CdP2 (cadmium diphosphide) (space group Pna21) by r2SCAN+rVV10 => bulk modulus 65 GPa
K1 Nb1 O6 Te1 (space group P41) by r²SCAN => bulk modulus 104 GPa
F3 H2 N1 Zn2 (space group Pmn21) by r²SCAN => bulk modulus 46 GPa
Ba5TaMo4O9F21 (space group P1) by r²SCAN => bulk modulus 38 GPa
Y2HfS5 (space group C2/m) by r²SCAN => bulk modulus 43 GPa
Ir1 Mg1 Os1 Ta1 (space group F-43m) by r²SCAN => bulk modulus 247 GPa
As2 Te2 W1 (space group P3m1) by r2SCAN+rVV10 => bulk modulus 34 GPa
Ti5Fe2Ru8Sn2Si3 (space group I4/mmm) by r2SCAN+rVV10 => bulk modulus 229 GPa
W2Ru5SiB2 (space group P4/mbm) by r²SCAN => bulk modulus 332 GPa
YPbGe2 (space group Cmcm) by LDA => bulk modulus 71 GPa
Co9 Ge4 La1 (space group I4/mcm) by r²SCAN => bulk modulus 150 GPa
Ca3 O24 Rb2 Si4 Te4 (space group R-3) by r2SCAN+rVV10 => bulk modulus 108 GPa
Hg1 Na1 (space group Pm-3m) by r²SCAN => bulk modulus 22 GPa
Ni4 Ta2 W3 (space group I4mm) by r²SCAN => bulk modulus 263 GPa
K2ZrO3 (potassium zirconate) (space group C2/m) by r²SCAN => bulk modulus 85 GPa
Li3AlSb2 (space group I-42d) by r²SCAN => bulk modulus 36 GPa
Se1 Ta2 (space group P4/nmm) by r2SCAN+D4 => bulk modulus 79 GPa
KBa4C12H8 (space group P3m1) by r2SCAN+rVV10 => bulk modulus 72 GPa
LiAgScInO4 (space group P21/m) by r²SCAN => bulk modulus 115 GPa
Ca1 In8 Sc7 Te16 (space group C2/m) by r2SCAN+rVV10 => bulk modulus 39 GPa
Bi2 Hf2 Ru1 (space group I4/mmm) by r²SCAN => bulk modulus 44 GPa
Li2 O6 Pb1 Te1 (space group C2) by r2SCAN+rVV10 => bulk modulus 82 GPa
Hg8 Mn1 P14 S1 (space group Cm) by r2SCAN+rVV10 => bulk modulus 33 GPa
ordered Fe2Ga0.5Al2.5 (space group Pmmm) by r²SCAN => bulk modulus 113 GPa